Calculated properties

Calculations on the splitting of surface-bound CH2CHCC into surface-bound CHCHCC and one hydrogen adatom on the (001) face of beta-Mo2N terminated by molybdenum and nitrogen with RPBE//rev-vdW-DF2 (remark: not checked against measurements; the program warned about an electronic state) yield a reaction energy (each species adsorbed separately) of 0.17 eV.

With RPBE//r2SCAN+rVV10, we obtain for the reaction AsH3(g) → AsH2* + H* (dissociative adsorption) at the two atoms of one dimer (bare As and bare As) on clean GaAs(001)-β2(2×4) (the dimer is a top one, 2.55 nm² cell) (remark: r2SCAN+rVV10 missed its lab check on barriers; a higher saddle may lie on the way) a transition-state energy (relative to the separated reactants) of 1.88 eV and a reverse barrier of 0.38 eV.